Computed values

At the r2SCAN+rVV10 level, WSeS/In2Se3-tet bilayer shows a binding energy of 14.7 meV/Å², a spacing of 3.45 Å and an interface dipole of 0.0206 eV.
According to r2SCAN+rVV10, MgI$_2$/PtSeS bilayer has a binding energy of 11.2 meV/Å², a spacing of 3.58 Å and an interface dipole of -0.160 eV.
At the r2SCAN+rVV10 level, SnS2 on MoS2 shows a binding energy of 14.9 meV/Å², a spacing of 3.42 Å and an interface dipole of -0.0369 eV.
At the r2SCAN+rVV10 level, WS$_2$/ZrS$_3$ bilayer shows a binding energy of 17.5 meV/Å², a spacing of 3.36 Å and an interface dipole of 0.00940 eV.
At the r2SCAN+rVV10 level, HfSSe/GaS bilayer shows a binding energy of 13.3 meV/Å², a spacing of 3.44 Å and an interface dipole of 0.0748 eV.
At the r2SCAN+rVV10 level, Mo0.5W0.5Te2 on SnSe2 (remark: unreliable, as it has next to no gap) shows a binding energy of 15.3 meV/Å², a spacing of 3.66 Å and an interface dipole of -0.354 eV.
At the r2SCAN+rVV10 level, MoS$_2$/BiClTe bilayer shows a binding energy of 14.0 meV/Å², a spacing of 3.57 Å and an interface dipole of 0.0708 eV.
According to r2SCAN+rVV10, CaFI on PtTe2 has a binding energy of 11.1 meV/Å², a spacing of 3.82 Å and an interface dipole of -0.156 eV.
According to r2SCAN+rVV10, In2Se3-tet/Bi$_2$Te$_2$S bilayer has a binding energy of 13.1 meV/Å², a spacing of 3.51 Å and an interface dipole of 0.0312 eV.
According to r2SCAN+rVV10, Ca(OH)$_2$/arsenene bilayer has a binding energy of 11.5 meV/Å², a spacing of 2.48 Å and an interface dipole of -0.222 eV.
According to r2SCAN+rVV10, WSi$_2$N$_4$/ZrSe$_3$ bilayer has a binding energy of 18.4 meV/Å², a spacing of 3.42 Å and an interface dipole of -0.0844 eV.
According to r2SCAN+rVV10, PdSe$_2$/In2Se3-tet bilayer has a binding energy of 13.0 meV/Å², a spacing of 3.32 Å and an interface dipole of 0.0760 eV.